According to r2SCAN+rVV10, the reaction AsH3 → AsH2* + H* (opening one of the surface's Si-Ge bonds) on H-covered Si₀.₅Ge₀.₅(100)-(2×1) in which both atoms of every dimer carry one H each (1.22 nm² cell) (remark: one random arrangement of the alloy) has a length of the new As-Ge bond in the product of 2.45 Å and a length of the new H-Si bond in the product of 1.49 Å.